{"formula": "rhombohedral Y3ZrFe8", "sg": "R3m, #160", "xc": "DFT-r2SCAN", "ρ × λ (worst axis) [×10⁻¹⁶ Ω m²]": 23.4, "transport spin polarization Pt [%]": 62}
{"formula": "SrScPd2", "sg": "P4/mmm", "xc": "DFT-r2SCAN", "ρ × λ (worst axis) [×10⁻¹⁶ Ω m²]": 12.8}
{"formula": "tetragonal PdAuZn5", "sg": "P4/mmm, #123", "xc": "DFT-r2SCAN", "ρ × λ (worst axis) [×10⁻¹⁶ Ω m²]": 13.0}
{"formula": "orthorhombic La6CuAg5", "sg": "Cmmm, #65", "xc": "DFT-r2SCAN", "ρ × λ (worst axis) [×10⁻¹⁶ Ω m²]": 15.9}